Compound	Space group	Case	Functional	Remark	Mean lateral strain ε_lat [%]
ordered Mg0.25Zn0.75S	P3m1	-1.2% uniaxial strain along [0001]	PBEsol	-	0.332
CoNiTi2O6	R3	+1.5% uniaxial strain along [0001]	PBEsol	-	-0.392
Sn3STe2	P-3m1	+2% uniaxial strain along [0001]	PBEsol	-	-0.633
BaCaF2Cl2	P4mm	+0.8% uniaxial strain along [001]	LDA	-	-0.297
ordered MgS0.5Se0.5	P4/mmm	+1.5% uniaxial strain along [110]	PBEsol	-	-0.308
plattnerite (PbO2)	-	-1% uniaxial strain along [001]	PBE	-	0.472
AgBiO3	R-3	+3.6% uniaxial strain along [0001]	r2SCAN	-	-0.811
ZrWMo4N6	P3m1	+1.2% uniaxial strain along [1-100]	PBEsol	-	-0.287
LaYO3	P3m1	+1% uniaxial strain along [11-20]	PBEsol	-	-0.428
In6Ga2Se5S3	P3m1	-3% uniaxial strain along [1-100]	PBE+D3(BJ)	-	0.821
IrPd2NiGe2	P-4m2	-1.6% uniaxial strain along [001]	PBE	-	0.652
Mg2Zn3S4Se	R3m	+3% uniaxial strain along [11-20]	PBE	-	-0.914
WSiC2	P63mc	+3% uniaxial strain along [11-20]	PBE	-	-0.716
TaNiAl2	I-4m2	+2% uniaxial strain along [110]	LDA	doubtful	-0.547
WMoS2Se2	P-3m1	+1% uniaxial strain along [1-100]	r2SCAN+D3(BJ)	-	-0.185
MgCdZn2S4	P3m1	+1.5% uniaxial strain along [11-20]	PBE	-	-0.529
HfZrN2	P-6m2	+2.4% uniaxial strain along [0001]	PBE	-	-0.417
ordered Mg0.5Zn0.5O	P3m1	-1% uniaxial strain along [0001]	PBEsol	-	0.320
InGa2Al3Sb6	P31m	-1.2% uniaxial strain along [0001]	PBE	-	0.225
h-BN	-	+0.8% uniaxial strain along [1-100]	rev-vdW-DF2	-	-0.067
InBP2	P3m1	+2% uniaxial strain along [0001]	r2SCAN	-	-0.459
CsBrF6	R-3	-2.25% uniaxial strain along [0001]	PBEsol	-	0.518
1T-SnSe2	-	-2% uniaxial strain along [1-100]	PBE+D3(BJ)	-	0.647
HgGeSb2	R3m	+1.6% uniaxial strain along [0001]	PBEsol	-	-0.505
ordered Ge0.75Si0.25	P-6m2	-1% uniaxial strain along [0001]	r2SCAN	-	0.117
ThOs2Si2	I4/mmm	+1.5% uniaxial strain along [001]	r2SCAN	-	-0.382
NiFe	P-6m2	-2.4% uniaxial strain along [1-100]	PBEsol	-	0.807
Cs6OCl4	R-3c	+0.8% uniaxial strain along [11-20]	PBEsol	-	-0.200
Ta3W3N4	P4mm	+0.75% uniaxial strain along [001]	r2SCAN	-	-0.163
PSe	P-3m1	+2.25% uniaxial strain along [11-20]	PBE+D3(BJ)	-	-0.758
Hf3P2S3	P-62m	+1.2% uniaxial strain along [11-20]	PBEsol	-	-0.338
BaMnSb2	I4/mmm	+0.75% uniaxial strain along [110]	PBE	-	-0.181